Computed values

HSE06 predicts that KTaF6 (space group R-3m) has an average electron effective mass of 5.81 m0.
PBEsol predicts that Rb4Br2IClF4 (space group Amm2) has an average electron effective mass of 1.04 m0.
HSE06 gives CdMg3O4 (space group R3m) an average electron effective mass of 0.40 m0.
r²SCAN predicts that InAuZrCl6 (space group P3m1) has an average electron effective mass of 0.71 m0.
N12 predicts that Li2AlCoO4 (space group P2/m) has an average electron effective mass of 1.54 m0.
SCAN+rVV10 gives ZrTi2Ni3Si3 (space group P3m1) an average electron effective mass of 0.80 m0.
r2SCAN+D3(BJ) gives I4BrCl (space group P1, triclinic) (remark: doubtful) an average electron effective mass of 1.78 m0.
PBEsol gives Pb2HfGeO8 (space group Immm, orthorhombic) (remark: doubtful: the gap is so narrow that the bands may be inverted) an average electron effective mass of 0.17 m0.
r²SCAN gives In7P6As (space group R3m) an average electron effective mass of 0.06 m0.
WC gives Ag2AsGaO4 (space group P-3m1, trigonal) an average electron effective mass of 0.46 m0.
r²SCAN gives CdZnAlIn3O8 (space group R3m) an average electron effective mass of 0.24 m0.
PBEsol gives ordered In2STe1.5Se0.5 (space group P1, triclinic) an average electron effective mass of 0.12 m0.
BEEF-vdW gives ZrCu4Te4 (space group I-42m, tetragonal) an average electron effective mass of 0.68 m0.
LDA predicts that half-Heusler SnIrTa has an average electron effective mass of 0.26 m0.
LDA predicts that InCaAsO (space group P63mc, hexagonal) has an average electron effective mass of 0.11 m0.
optB88-vdW predicts that LiScSe2 (space group R3m, rhombohedral) has an average electron effective mass of 0.88 m0.